Calculated properties

| compound | case | method | remark | X-ray absorption cross-section σ at O K-edge peak 1 of 3 [Mb] | X-ray absorption cross-section σ at the 2nd of 3 O K-edge peaks [Mb] | O K-edge NEXAFS cross section at the 3rd of 3 maxima [Mb] |
|---|---|---|---|---|---|---|
| InGaZnO₄ quenched into the amorphous state at 3 K ps⁻¹ | O atom (neighbours Ga at 1.84 Å (which has 4 O), Zn at 1.94 Å (4 O), In at 2.14 Å (6 O); 3.08 Å from the defect) at an O vacancy (charge +2; the missing O was bonded to 1 Ga and 2 Zn; nearest metals Ga at 2.0 Å, Zn at 2.1 Å, Zn at 2.7 Å, Ga at 3.1 Å and Ga at 3.1 Å), broadened by 1 eV, energy scale aligned to the experimental peak of ZnO | r²SCAN with a full core hole | not checked against measurements; a learned potential made the glass; the structure isn't a minimum in HSE06; includes a lasting rearrangement of the glass | 1.07 | 0.49 | 0.34 |